## Cs5AuP2 (P63/mmc)
r2SCAN+rVV10 results
mean atoms-in-molecules (AIM) basin volume for Cs: 39.3 Å³
mean atoms-in-molecules (AIM) basin volume for Au: 32.7 Å³
mean atoms-in-molecules (AIM) basin volume for P: 41.2 Å³

## kutnahorite (CaMn(CO₃)₂)
r2SCAN+U results
mean atoms-in-molecules (AIM) basin volume for Ca: 11.9 Å³
mean atoms-in-molecules (AIM) basin volume for Mn: 10.0 Å³
mean atoms-in-molecules (AIM) basin volume for C: 3.1 Å³
mean atoms-in-molecules (AIM) basin volume for O: 14.0 Å³

## La₈As₃TeSe₄ (#166)
r2SCAN+rVV10 results
mean atoms-in-molecules (AIM) basin volume for La: 23.5 Å³
mean atoms-in-molecules (AIM) basin volume for As: 35.2 Å³
mean atoms-in-molecules (AIM) basin volume for Te: 39.9 Å³
mean atoms-in-molecules (AIM) basin volume for Se: 34.0 Å³

## CaRhGe₃ (#65)
r²SCAN results
mean atoms-in-molecules (AIM) basin volume for Ca: 13.9 Å³
mean atoms-in-molecules (AIM) basin volume for Rh: 21.6 Å³
mean atoms-in-molecules (AIM) basin volume for Ge: 21.4 Å³

## melilite-type Ho₂Be₂SiO₇
r²SCAN results
mean atoms-in-molecules (AIM) basin volume for Ho: 12.8 Å³
mean atoms-in-molecules (AIM) basin volume for Be: 1.3 Å³
mean atoms-in-molecules (AIM) basin volume for Si: 2.7 Å³
mean atoms-in-molecules (AIM) basin volume for O: 13.3 Å³

## YB2C (Pbam)
r²SCAN results
mean atoms-in-molecules (AIM) basin volume for Y: 13.4 Å³
mean atoms-in-molecules (AIM) basin volume for B: 7.7 Å³
mean atoms-in-molecules (AIM) basin volume for C: 14.2 Å³

## Mg3Ag3Ga8 (Immm)
r²SCAN results
mean atoms-in-molecules (AIM) basin volume for Mg: 7.3 Å³
mean atoms-in-molecules (AIM) basin volume for Ag: 20.7 Å³
mean atoms-in-molecules (AIM) basin volume for Ga: 21.0 Å³

## YB (Cmcm)
r2SCAN+rVV10 results
mean atoms-in-molecules (AIM) basin volume for Y: 21.2 Å³
mean atoms-in-molecules (AIM) basin volume for B: 15.3 Å³